r2SCAN+D3(BJ) gives the (11-20) facet of BaAuO2 (No. 194) (4.2 Å film) a surface energy of 0.50 J/m2.
PET-OMat-S (machine-learned potential) predicts that the (100) facet of LaAuGaAl2 (No. 44) (6.5 Å film) has a surface energy of 1.02 J/m2.
r²SCAN gives the (100) facet of MnFe7 (No. 139) (7.9 Å film) (remark: doubtful) a surface energy of 2.38 J/m2.
GGA-PBEsol gives the (110) surface of AgZn2Ga (P4/mmm) (7.2 Å film) a surface energy of 0.57 J/m2.
vdW-DF3-opt1 gives the (110) facet of Ti3AuAl2 (No. 123) (8.0 Å film) (remark: doubtful: it includes the strain energy of another functional's geometry) a surface energy of 1.91 J/m2.
WC gives the (110) facet of BaScTe3 (No. 12) (11.0 Å film) (remark: doubtful: it includes the strain energy of another functional's geometry) a surface energy of 0.28 J/m2.
PET-OMat-S (machine-learned potential) predicts that the (001) facet of Zr2Nb (No. 129) (11.3 Å film) has a surface energy of 1.42 J/m2.
PET-OMat-S (machine-learned potential) gives the (11-20) facet of In2Ga2N3As (No. 160) (7.1 Å film) a surface energy of 0.69 J/m2.
r²SCAN predicts that the (11-20) facet of Ni3Au2CuSn6 (No. 162) (3.5 Å film) has a surface energy of 0.87 J/m2.
HSE predicts that the (110) surface of NbW2Ge2Si4 (I4mm) (9.2 Å film) (remark: doubtful: it includes the strain energy of another functional's geometry) has a surface energy of 2.31 J/m2.
HISS predicts that the (010) facet of PtSn2 (No. 14) (6.6 Å film) (remark: doubtful: it includes the strain energy of another functional's geometry) has a surface energy of 0.87 J/m2.
r²SCAN predicts that the (110) facet of Pd2AuZn (No. 225) (6.6 Å film) has a surface energy of 1.26 J/m2.